## hydroxylated monoclinic HfO2(001) surface (7.6 bridging OH/nm²), Hf atom (in ClHf; bonded to Cl, and to 4 O of the surface) of the adsorbed product of the step O-H* + (O)2HfCl2* → (O)3HfCl* + HCl (earlier: HfCl4 binds at O-H and loses Cl as HCl, then the grafted group loses Cl as HCl to another O-H), adsorbate coverage of 0.95 per nm²
HSE06 ΔSCF on r2SCAN+rVV10 geometries results
remark: its lab check passed, but had no case like this; its calibration, in a metal, may not carry over; the product may have lower forms; less sure for a transition metal in a compound
Hf 4f7/2 core-level binding energy (CLBE, from the surface's pre-adsorption vacuum level, aligned to one measured peak): 21.04 eV